Simulation summary

When CoPd2Al3 (space group P4/mmm) is calculated with PBEsol, the density of states within about 0.2 eV of the Fermi level is 0.396 states/eV per atom, the spin polarisation near the Fermi level is 15.11 % and the largest spin moment on one atom is 0.426 μB.

We ran r²SCAN on the (11-20) Mg6Pd2Zn surface (space group P-3m1, no. 164) (thickness t = 6.9 Å) and found that its density of states within about 0.2 eV of the Fermi level is 0.433 states/eV per atom.

When the (110) IrNiSi surface (space group F-43m, no. 216) (thickness t = 3.8 Å) is calculated with PBEsol, the density of states within about 0.2 eV of the Fermi level is 1.334 states/eV per atom.

When the (101) surface of Ni2AuSn (space group I4/mmm) (8.8 Å film) is calculated with PBEsol, the density of states within about 0.2 eV of the Fermi level is 0.585 states/eV per atom.